Simulation summary

At the r²SCAN level, RbNiBiF6 [P3] (remark: doubtful) shows a CBM effective mass of 4.25 m_e.

At the r2SCAN+D4 level, In2AlGaSe4 [P1] (remark: doubtful) shows a CBM effective mass of 0.28 m_e.

According to r²SCAN, YZn2SbO6 [R3] has a CBM effective mass of 0.32 m_e.

At the GGA-PBEsol level, NaIBr6 [R-3] (remark: doubtful) shows a CBM effective mass of 2.76 m_e.

At the PBEsol+D3 level, GeSSe [I212121] shows a CBM effective mass of 0.69 m_e.

According to r²SCAN, LiHfIrSi [F-43m] has a CBM effective mass of 0.48 m_e.

According to r²SCAN, Sc3In3AlN7 [R3m] has a CBM effective mass of 0.67 m_e.

According to GGA-PBEsol, Cs3Au2I [Immm] has a CBM effective mass of 0.47 m_e.

According to DFT-LDA, LaNiBi [F-43m] has a CBM effective mass of 0.50 m_e.

At the r²SCAN level, NaSrAs [F-43m] shows a CBM effective mass of 0.20 m_e.

At the HSE level, Cu2HgSiSe3S [Cm] shows a CBM effective mass of 0.14 m_e.

At the DFT-LDA level, Cs4TlBr5 [I4] (remark: doubtful) shows a CBM effective mass of 0.74 m_e.